Calculated properties

According to DFT-r2SCAN, the (001) surface of BaCaSi (space group Pnma) (ending in Ba over Si) has a shift of the outer Ba atoms toward the vacuum, relative to the slab midplane of 0.17 Å.
According to DFT-r2SCAN, a tetragonal TaTiGe₂Sb₂(100) slab (space group #99) (top layer half a layer of TiGeSb, then TaGeSb) has an E_vac − EF of 4.45 eV.
According to r2SCAN with HSE06 band edges, Li_Sr in CaFe2O4-type In₂SrO₄ (in the growth that favours it most) has a defect formation energy at mid-gap of 0.91 eV.
According to DFT-r2SCAN, a monoclinic ZnP₂(001) slab (top layer P, then P and ZnP) has a shift of the outer P atoms toward the vacuum, relative to the slab midplane of -0.18 Å.